InAl2Sb3 [P3m1] (+1.5% uniaxial strain along [1-100]) was studied in DFT (PBE) (remark: without LO-TO splitting), where its highest-frequency Γ mode without LO–TO splitting equals 307 cm-1.
Cd1 Hg1 Se2 [P3m1, no. 156] was studied in Stillinger-Weber (force field) (remark: without LO-TO splitting), where its highest-frequency Γ mode without LO–TO splitting equals 249 cm-1.
Within SevenNet-0 (machine-learned potential), Ba1 O2 S1 Ti1 [Pm, no. 6] (remark: without LO-TO splitting) is found to have a highest-frequency Γ mode without LO–TO splitting of 750 cm-1.
Within SevenNet-l3i5+D3(BJ) (machine-learned potential), Hf1 O6 Sn1 Zn2 [R3, no. 146] (remark: without LO-TO splitting) is found to have a highest-frequency Γ mode without LO–TO splitting of 713 cm-1.